Crystal	Symmetry	Functional	Result
Cu2RhF6	Pnnm	DFT (r2SCAN)	Pugh's ratio B/G 2.61; P-wave velocity VP 3.80 km s⁻¹; vt 1.91 km s⁻¹; Debye-averaged speed of sound 2.15 km s⁻¹; Debye temperature θD 273 K; κph,min 0.78 W/(m·K)
ZnPtF6	R-3	DFT (r2SCAN)	stiffness matrix element C11 66.7 GPa; stiffness matrix element C12 10.6 GPa; stiffness matrix element C13 39.4 GPa; stiffness matrix element C33 93.1 GPa; stiffness matrix element C44 44.0 GPa; stiffness matrix element C14 -19.0 GPa
Ni7SbP2	I4/mmm, #139	DFT (r2SCAN)	absorption cross section per unit volume of a small sphere in water from 400 to 700 nm 20 μm²/μm³; absorption cross section per unit volume of a small sphere in water from 700 to 1350 nm 6.3 μm²/μm³
La8RuSn2	C2/m, #12	DFT (r2SCAN)	reflectance at a wavelength of 450 nm 54 %; reflectance at a wavelength of 550 nm 55 %; reflectance at a wavelength of 633 nm 56 %; reflectance at a wavelength of 650 nm 56 %
Bi3O4Cl	P4/mmm, #123	r²SCAN+SOC	SOC-induced valence-band spin splitting 0.00 meV; k-linear spin-splitting coefficient of the valence band 0.00 eV Å; spin splitting ΔCB 0.00 meV; spin-splitting coefficient α for conduction electrons 0.00 eV Å
Mn7(PO4)6	P-1, #2	r²SCAN+U	ΔE_hull 5 meV atom⁻¹; crystallographic density Dx 3.69 g/cm³
MgHfRhIr	F-43m, #216	DFT (r2SCAN)	formation energy -0.9 eV/atom
La2Pd6Ge	C2/m, #12	DFT (r2SCAN)	imaginary part of the interband dielectric function at 3 eV 14; imaginary part of the interband dielectric function at 5 eV 8.9
CuUBr6	C2	r²SCAN+U+rVV10	NN Cu–Br separation 2.45 Å; NN U–Br separation 2.65 Å
ZrS2	Fd-3m, #227	DFT (r2SCAN)	electric field gradient Vzz at Zr -0.55 ×10²¹ V/m²; (Vxx − Vyy)/Vzz at the Zr site 0.00; absolute value of eQV_zz/h at the zirconium nucleus 2.36 MHz; highest Zr NQR frequency 0.709 MHz; electric field gradient Vzz at S -1.03 ×10²¹ V/m²; (Vxx − Vyy)/Vzz at the S site 0.00
MoFeSi	Pnma, #62	DFT (r2SCAN)	partial DOS of Mo 4d states at EF per eV and Mo atom 0.75; partial DOS of Fe 3d states at EF per eV and Fe atom 0.64; partial DOS of Si 3p states at EF per eV and Si atom 0.090
LiV3Cl8	R-3m, #166	r²SCAN+U+rVV10	magnetization M 0.7 Bohr magnetons per atom